| formula | symmetry | system | theory | remark | result |
|---|---|---|---|---|---|
| Zr2CoGe | P21/m, monoclinic | - | vdW-DF-cx | - | DOS near EF (about ±0.2 eV) 0.972 states/eV per atom |
| IrRhNi2Al4 | R-3m, rhombohedral | - | hybrid DFT (HSE06) | - | DOS near EF (about ±0.2 eV) 0.443 states/eV per atom |
| (110)-oriented NbWMo2 surface | F-43m, cubic | 4.5 Å thin film | DFT (r2SCAN) | - | DOS near EF (about ±0.2 eV) 0.968 states/eV per atom |
| (110)-oriented tetragonal germanium phosphide surface | - | 12.5 Å thin film | DFT (PBEsol) | - | DOS near EF (about ±0.2 eV) 0.344 states/eV per atom |
| (010)-oriented TiCoNi4Al4 surface | Cm, monoclinic | 8.1 Å thin film | DFT (r2SCAN) | - | DOS near EF (about ±0.2 eV) 0.589 states/eV per atom |
| (110)-oriented Fe4PtPd2Ni3 surface | P4mm, tetragonal | 3.7 Å thin film | DFT (PBEsol) | - | DOS near EF (about ±0.2 eV) 1.091 states/eV per atom; electron spin polarization in an energy window around EF -53.69 %; largest on-site spin moment 3.074 μ_B |
| (110)-oriented CaZnSn surface | F-43m, cubic | 9.3 Å thin film | DFT (PBEsol) | doubtful | DOS near EF (about ±0.2 eV) 0.180 states/eV per atom |
| YZrGe | - | (100) surface slab, about 8 Å thick, orientation given in the ordered crystal's axes, with lanthanum in place of the outermost yttrium | hybrid DFT (HSE06) | - | DOS near EF (about ±0.2 eV) 0.709 states/eV per atom |
| Sc2As | P4/nmm | (101) surface, 13.9 Å film | DFT (r2SCAN) | - | DOS near EF (about ±0.2 eV) 1.035 states/eV per atom |
| (10-10)-oriented Sc6ZnBi2 surface | P-62m, hexagonal | 6.7 Å thin film | DFT (PBEsol) | - | DOS near EF (about ±0.2 eV) 1.700 states/eV per atom |
| HfAgZn | - | (10-10) film, about 13 Å thick (on the ordered crystal's own axes), with Au for the outermost Ag | BEEF-vdW | - | DOS near EF (about ±0.2 eV) 0.652 states/eV per atom |
| (0001)-oriented IrPt3Sb8 surface | R-3, rhombohedral | 11.2 Å thin film | hybrid DFT (HSE06) | doubtful | DOS near EF (about ±0.2 eV) 0.351 states/eV per atom |
| IrSi | P21/c | (100) surface, 12.6 Å film | DFT (r2SCAN) | - | DOS near EF (about ±0.2 eV) 0.375 states/eV per atom |
| (001)-oriented CrAg8 surface | I4/mmm, tetragonal | 6.1 Å thin film | DFT (PBEsol) | doubtful | DOS near EF (about ±0.2 eV) 0.402 states/eV per atom |
| Cu4ZnAl | C2/m, monoclinic | - | hybrid DFT (HSE06) | - | DOS near EF (about ±0.2 eV) 0.215 states/eV per atom |
| (100)-oriented LaAu2GaSn surface | P4/nmm, tetragonal | 6.8 Å thin film | DFT (PBEsol) | - | DOS near EF (about ±0.2 eV) 0.673 states/eV per atom |
| Hf4C2AsS | P-6m2, hexagonal | - | r2SCAN+SOC | - | DOS near EF (about ±0.2 eV) 0.332 states/eV per atom |
| BaSr2Zn | P4mm | (110) surface, 11.4 Å film | DFT (PBEsol) | doubtful | DOS near EF (about ±0.2 eV) 1.270 states/eV per atom |
| Pt2Au | - | (0001) film, about 14 Å thick ({111} on the underlying cubic axes), with Ir for the outermost Pt | hybrid DFT (HSE06) | - | DOS near EF (about ±0.2 eV) 0.946 states/eV per atom |
| Ti2Ta | P6/mmm | (10-11) surface, 11.3 Å film | rev-vdW-DF2 | doubtful: the cells may differ in a second way, such as a distortion that only some of them made, so their differences needn't come from the stated change | DOS near EF (about ±0.2 eV) 1.943 states/eV per atom |
| (100)-oriented Ti3In surface | Pmmn, orthorhombic | 11.8 Å thin film | r2SCAN+rVV10 | - | DOS near EF (about ±0.2 eV) 1.085 states/eV per atom |
| (100)-oriented CaNiSiGe2 surface | I4mm, tetragonal | 4.2 Å thin film | TM | - | DOS near EF (about ±0.2 eV) 0.650 states/eV per atom |
| (100)-oriented LaCoGe3 surface | I4mm, tetragonal | 4.3 Å thin film | DFT (r2SCAN) | - | DOS near EF (about ±0.2 eV) 0.917 states/eV per atom |
| (110)-oriented B27-titanium monoboride surface | - | 5.4 Å thin film | MVS | - | DOS near EF (about ±0.2 eV) 0.714 states/eV per atom |